At the r2SCAN+rVV10 level, the band of the C-H stretch of CH3 bonded to N (the 3rd highest in wavenumber of 3 such; one mode per cell) at the reacting site after the step Ti(NMe2)4 → Ti(NMe2)3* + NMe2* on Ru(0001), with a quarter layer of O in hcp hollows (2×2) (1.0 nm² cell) (remark: the product may have lower forms) shows an average length of the bonds undergoing the stretching vibration of 1.126 Å and a Cartesian interatomic force constant along the bond of 20.5 eV/Å². At the r2SCAN ΔSCF level, an O atom (neighbours Ga at 1.82 Å (which has 4 O), Ga at 1.83 Å (3 O), Zn at 2.08 Å (4 O); 2.69 Å from the defect) at an O vacancy holding one H (charge +1; as H on metal; the missing O was bonded to 2 Ga and 1 Zn; nearest metals Ga at 1.8 Å, Ga at 1.8 Å, Zn at 2.6 Å, Zn at 3.2 Å and Ga at 3.4 Å) in amorphous In-Ga-Zn oxide (In:Ga:Zn = 1:3:6) (remark: not checked against measurements; a learned potential made the glass; without the cell's charged background, about 0.2 eV higher per unit of positive charge) shows an E_B(O 1s) − ⟨E_B(O 1s, defect-free film)⟩ of 0.93 eV. At the r2SCAN molecular dynamics level, a recoiling B atom in BN (F-43m) (bonded to 4 N, 184-atom cell at 0 K, kicked about 3° off [-1-1-1], 68° from pointing at a bonded neighbour, on a line that passes 0.2 Å from the N atom 4.7 Å ahead, one trajectory after a recoil of 61.6 eV) shows a recoil atom kinetic energy after 258.78 fs of 0.10 eV. At the PBE0-D3(BJ)//ωB97X-D3(BJ) level, the metathesis reaction SiH2ClCH2CH3 + Zn(C2H5)2 → SiH2(CH2CH3)2 + Zn(C2H5)Cl in the gas phase (remark: not checked against measurements) shows a reaction enthalpy ΔH_r (298 K) of -68.8 kJ mol⁻¹. According to rev-vdW-DF2, the sublimation 1/2 Ga2(C7H10F6NO2)2(Me)4(s) → GaC9F6H16NO2(g) (C7H10F6NO2 has SMILES COCCNCC([O-])(C(F)(F)F)C(F)(F)F) (molecular crystal, space group P21/c, 2 formula units per primitive cell, hypothetical packing copied from the In analogue) (remark: this method missed its lab check on differences between like compounds; probably too high, as the crystal has no thermal expansion or disorder; the molecule's bonds changed as the crystal relaxed, so its structure may be wrong) has an entropy change from crystal to vapour at 298 K and a pressure of 1 bar of 240 J/(mol K). At the r2SCAN with half a core hole level, an O atom (of a hydroxyl; neighbours Ga at 1.91 Å (which has 5 O), Ga at 2.07 Å (5 O), In at 2.31 Å (6 O); H at 1.003 Å; 1.0 Å from the defect) at interstitial H (charge +1; as a hydroxyl; nearest metals Ga at 2.3 Å, Ga at 2.5 Å, Ga at 2.6 Å, In at 2.8 Å and In at 2.9 Å) in In-Ga-O in the amorphous phase (In:Ga at. ratio 1:2) (1 eV broadening, energy scale calibrated to ZnO's measured peak) (remark: such values missed their lab check; a learned potential made the glass) shows an oxygen K-edge XAS onset (0.25 Mb cross-section threshold) of 534.68 eV, an absorption-weighted mean photon energy ⟨E⟩ at the O K edge from 528 to 548 eV of 540.59 eV, an energy of the 1st of 2 peaks in the oxygen K-edge X-ray absorption spectrum of 538.6 eV and an O K-edge XAS peak position (peak 2 of 2) of 540.4 eV. According to RPBE ΔSCF on r2SCAN+rVV10 geometries, a surface Ta atom (bonded to H and 10 Ta; level with the adsorbate-free surface's top heavy atom; one of 3 alike) beside reacted AsH3 (split into As (on Ta) and 3 × H (on Ta)) on bare Ta(110) (coverage 0.81 per nm²) (remark: its lab check passed, but had no case like this; other products may be lower) has a Ta 4f7/2 core-level binding energy (CLBE, Fermi-level reference, aligned to one measured peak) of 21.84 eV and a ΔBE(Ta 4f7/2) vs. the substrate peak of 0.27 eV. At the r2SCAN+rVV10 level, GeH4 over fluorinated rutile TiO2(110) bearing F at 5.2 nm⁻² in terminal and 5.2 nm⁻² in bridging sites (coverage 0.87 per nm², intact) (remark: the surface is metastable, as it has a lower form; at best metastable, as a reacted form is lower in r2SCAN+rVV10) shows a deformation energy of the surface of 0.00 eV, an adsorbate preparation energy of 0.00 eV, a ΔE_int of the deformed adsorbate and slab of -0.18 eV, a non-local dispersion part of the adsorption energy of -0.13 eV, a change in zero-point energy upon adsorption of 0.03 eV and a highest harmonic vibrational frequency of the adsorbate of 2180 cm⁻¹. According to r2SCAN+rVV10 on rev-vdW-DF2 geometries, an ordered monolayer of the thiol C11H24OS (R-SH → RS* + ½ H2, R = 11-hydroxyundecyl) on bare Al(111) substrate (3.63 molecules per nm², 1 per cell) (remark: this kind of calculation missed its lab check; such changes were mostly too negative; a thicker slab binds a little more weakly) has a work function change upon coating of -1.36 eV. According to r2SCAN, Cu (Fm-3m) (in tension along [211], other stresses relaxed) (remark: past the first instability in r2SCAN) has a minimum Cu–Cu distance at maximum stress among atoms that are neighbors in the unstrained crystal of 2.44 Å and a length of the longest original Cu–Cu bond at the stress maximum of 2.89 Å. According to ωB97M-V//ωB97X-D3(BJ), gaseous VH(NHMe)3⁻ (anion of: hydridotris(methylamido)vanadium) has a ground-state multiplicity of 3. At the r2SCAN+rVV10 level, Ba-doped polar orthorhombic HfO2 (Pca2₁) with Ba on 6.25% of cation sites and charge-compensating vacancies on 3.12% of O sites ((001) film at +2% biaxial strain, one quasi-random Hf30Ba2O62 cell, lowest unconstrained path found for polarization reversal in 32 formula units) shows a volume per cation site (TS) of 35.16 Å^3 and a computed band gap E_g (at the transition state) of 4.8 eV. According to HSE06+D3(BJ)//r2SCAN+rVV10, a supported Ta4 cluster on low-cristobalite SiO2(101) covered with OSiMe3 at 2.4 groups/nm² and OH at 2.4 groups/nm² (lowest form found, unreacted with the surface) (remark: the same calculation in r2SCAN+rVV10 missed its lab check; an atom lies within the surface; may include a change of the surface itself; includes the cost of raising sunken adatoms to the surface; rests on an intact structure that is metastable against reacting with the surface) has an energy released per atom when isolated adatoms aggregate into the cluster (positive if exothermic) of 3.39 eV. According to ωB97M-V/SMD//B3LYP-D4, HF-mediated Zr–O bond scission in the ZrO2 model cluster Zr(OH)2F-OZr(OH)3 in water (3 further explicit waters, etchant at 1 mol/L, a path on which the metal first binds the new group) (remark: this method missed its lab check; the change with temperature is unreliable; the metal has fewer neighbors than in many solids, so may react far more easily than its film; the metal may hold too few waters; ωB97M-V's barriers on metals are below measured ones; forms with a further bridge, which can be much lower, were left out) has a maximum Gibbs energy rise from the reactants or any minimum to a later transition state at 80 °C of 61.6 kJ mol⁻¹ and a log10 k (Eyring, per bond, k in s⁻¹, 80 °C, 1 M etchant) of 3.7. According to r2SCAN+rVV10, the band of the umbrella of CH3 bonded to Al (2 modes per cell) at the reacting site after the step O-H* + AlMe3 → O-AlMe2* + CH4 on amorphous InGaZnO4 surface model (OH coverage = 6.9 nm⁻²) (1.2 nm² cell) (remark: such values missed their lab check in r2SCAN+rVV10; one small patch, and a learned potential made the glass; the product may have lower forms) has an intensity-weighted average harmonic wavenumber of 1190 cm⁻¹ and a harmonic wavenumber with deuterium substituted for hydrogen of 937 cm⁻¹. According to PBEsol on HSE06 geometries, Ge on Zr's site next to interstitial O in monoclinic ZrO2 (P21/c) (charge +1, spin 1/2, about C1 symmetry, nucleus: Zr with 8 O at 2.05 to 2.84 Å, 2.84 Å from the atom with the most spin) (remark: the isotropic part is numerically unsure by about 3 MHz; the isotropic part lacks core polarization) has an isotropic ⁹¹Zr HFCC of 2.25 MHz. At the r2SCAN + transition-state theory level, interstitial H in a non-crystalline In-Si-Zn mixed oxide (In:Si:Zn = 3:1:2 by moles of metal) (145-atom sample no. 4) (remark: a learned potential made the glass; not checked against measurements) shows a H/D diffusivity ratio, D_H/D_D, at 100 °C of 1.2, a H/D diffusivity ratio, D_H/D_D, at 200 °C of 1.3, a H/D diffusivity ratio, D_H/D_D, at 300 °C of 1.3 and a H/D diffusivity ratio, D_H/D_D, at 400 °C of 1.3. According to PBEsol on r2SCAN+rVV10 geometries, anatase TiO2:Sc,P (1 Sc and 1 P at Ti sites, 16-formula-unit cell) (lowest arrangement found, stress-free, space group P1, the ideal anatase cell's axes a ≤ b) (remark: not checked against measurements) has an average BEC of Ti along a of 6.77 e, a mean Born effective charge Z*_bb of Ti of 6.01 e, an average Born effective charge of Ti along the c axis of 5.33 e, an average BEC of Sc along a of 3.16 e, a mean Born effective charge Z*_bb of Sc of 4.75 e and an average Born effective charge of Sc along the c axis of 5.06 e. At the LDA level, a parallel bilayer of MgBr2 in AbC CaB stacking (sites lettered from the bottom, anions in capitals) (remark: not checked against measurements) shows a stacking energy relative to AbC AbC of 42.07 meV per unit cell and a vertical separation between the closest atomic planes of neighboring layers of 3.755 Å. At the HSE06 ΔSCF on r2SCAN+rVV10 geometries level, a C atom (in a molecule with no bond to the surface; bonded to 3 H and N; one of 6 alike) of intact adsorbed HfCp(NMe2)3 on β-Si3N4(0001) slab terminated by 6.0 NH2 and 6.0 NH per square nanometer of surface (coverage 0.67 per nm²) (remark: not checked against measurements) shows a carbon 1s binding energy relative to that of C bonded to 3 H and one N in cyclopentadienyl tris(dimethylamino)hafnium vapour of -0.60 eV. At the HSE06 level, As at the O position (AsO) in bixbyite In2O3 (charge +2, spin 1/2, about C1 symmetry, nucleus: In with 5 O at 2.08 to 2.22 Å and 1 As at 2.70 Å, 2.7 Å from the atom with the most spin) (remark: this charge is never the stable one; the isotropic part lacks core polarization) shows a smallest-magnitude principal value of the ¹¹⁵In hyperfine tensor of 20.9 MHz, an indium-115 hyperfine tensor eigenvalue with the second-largest absolute value of 23.1 MHz and a largest-magnitude principal value of the ¹¹⁵In hyperfine tensor of 66.6 MHz. According to rev-vdW-DF2, the reaction MoF5* + SiH3* → MoF4* + SiH3F* on Mo/Si-terminated tetragonal MoSi2(110) (remark: this method missed its lab check; a lower path, on which other bonds change too, may exist) has an E_TS − E_IS, with the reactants adsorbed separately as the initial state of 0.75 eV. At the rev-vdW-DF2 level, an ordered monolayer of the phosphonic acid C6H2F5O3P (R-PO(OH)2 → RPO3H* + H*, R = pentafluorophenyl, H* on a surface anion) on bare α-Al2O3(0001) (2.56 molecules per nm², 1 per cell) (remark: this kind of calculation missed its lab check; such changes were mostly too negative; protons moved, so the layer isn't quite the equation's product; includes a rearrangement of the surface) shows a coating-induced work function change Δφ from the vacuum level shift under flat-band conditions of 1.16 eV. At the PBEsol ΔSCF on r2SCAN+rVV10 geometries level, a surface Hf atom (bonded to 6 O, and to As of the adsorbate; 1.1 Å below the adsorbate-free surface's top heavy atom) beside intact adsorbed AsH3 on hydroxylated m-HfO2(001) at a bridging OH coverage of 7.6 nm⁻² (coverage 0.95 per nm²) (remark: its lab check passed, but had no case like this; less sure for a transition metal in a compound) shows a ΔBE(Hf 4f7/2) vs. the substrate peak of -0.03 eV. According to HSE06 (partly with r2SCAN force constants) + T-matrix and Boltzmann transport, Mn on Ge's site in diamond-cubic Ge (Fd-3m) (neutral, 3 unpaired electrons, 1e20 defects/cm³) (remark: the same calculation in r2SCAN missed its lab check; leaves out scattering by the defect's spin or reorientation; from a small supercell, whose images affect the defect strongly) has an average rate of phonon scattering by defects at 0.5 THz from bond-stiffness changes alone of 0.22 ns⁻¹, an average rate of phonon scattering by defects at 1 THz from bond-stiffness changes alone of 5.4 ns⁻¹, an average rate of phonon scattering by defects at 1.5 THz from bond-stiffness changes alone of 95 ns⁻¹, an average rate of phonon scattering by defects at 2 THz from bond-stiffness changes alone of 140 ns⁻¹, an average rate of phonon scattering by defects at 3 THz from bond-stiffness changes alone of 74 ns⁻¹ and an average rate of phonon scattering by defects at 4 THz from bond-stiffness changes alone of 23 ns⁻¹. At the HISS level, a C vacancy near the interface of SiO2 on the (1-100) face of 4H-SiC (0.2 Å into the 4H-SiC from interface 1, at a site bonded to 1 O + 3 Si) (remark: one site in one model; shallow levels aren't counted; the defect moves or rebonds away from this site; its rebonding leaves an atom further out short of a bond) shows an equilibrium charge state for E_F = E_VBM of 4H-SiC of 1 e and a stable charge state for E_F at the 4H-SiC conduction band minimum of 0.00 e. At the LAK on r2SCAN geometries level, GaSb (F-43m) with Y on 3.12% of the Ga sites (5.5×10²⁰ cm⁻³) (periodic array of neutral dopants, at the undoped r2SCAN+rVV10 lattice, site symmetry 3m, no spin-orbit coupling) (remark: not checked against measurements; another form is close in energy, and other methods may prefer it) shows a position of the L conduction-band minimum relative to E_c before doping of 0.126 eV, a doping-induced change in the conduction valley offset E_L − E_c of -0.054 eV, an E_c(0.81 ΓX) − E_CBM in the undoped host of 0.455 eV and a change in E_valley − E_c on doping for the conduction valley at k = 0.81 ΓX of -0.182 eV. At the B3LYP-D4/C-PCM level, the Si-Ge bond oxidation intermediate of SiF3-Ge(GeH3)3 (cluster model of SiGe) with HO2⁻ in aqueous solution (3 further explicit waters, etchant at 1 mol/L, multistep oxidation; at this point: adduct) shows a Si-Ge bond distance (bond to the leaving group) of 2.417 Å, a new Si–O bond length of 1.763 Å and an angle between the newly formed bond and the leaving-group bond of 84 degrees. According to r2SCAN with semicore states, an O atom (bonded to 2 In and 2 Zn at 2.02 to 2.31 Å) in In-Zn-O in the amorphous phase (In:Zn at. ratio 1:3) (defect-free, quenched sample 6) (remark: such values missed their lab check; a learned potential made the glass) has a C_Q(¹⁷O) of 3.78 MHz. According to PBEsol ΔSCF on r2SCAN+rVV10 geometries, a surface Pt atom (bonded to H and 9 Pt, and to Si of the adsorbate; 0.2 Å above the adsorbate-free surface's top heavy atom) beside reacted SiHMe3 (split into C3H9Si (on Pt) and H (on Pt)) on adsorbate-free Pt(111) (coverage 0.94 per nm²) (remark: its lab check passed, but had no case like this; other products may be lower) has a Pt 4f7/2 core-level binding energy (CLBE, Fermi-level reference, aligned to one measured peak) of 71.43 eV and a ΔBE(Pt 4f7/2) vs. the substrate peak of 0.37 eV. According to optB88-vdW//rev-vdW-DF2, the reaction Ir(C2H4)2(acac)* → Ir(C2H4)(acac)* + C2H4* on Ir(111) precovered with 7.4 O per nm² (1.61 nm² cell, acac: acetylacetonate) (remark: the same calculation in rev-vdW-DF2 missed its lab check on clean surfaces' barriers; the clean surface's value is doubtful; it binds differently on the clean surface) has a TS energy shift, covered minus clean surface, gas-referenced of 1.36 eV. At the PBEsol level, the band of the Si-Si stretch of SiH bonded to two Cl and Si (mixed with the motion of the slab's own bonds; symmetric Si-Cl stretch of Cl bonded to Si; one mode per cell) at the reacting site after the step SiHCl3(g) → SiHCl2* + Cl* (at two neighbouring top atoms (bare Si and bare Si)) on otherwise H-covered Si(111) (1.2 nm² cell) (remark: the product may have lower forms) shows an average length of the bonds undergoing the stretching vibration of 2.350 Å.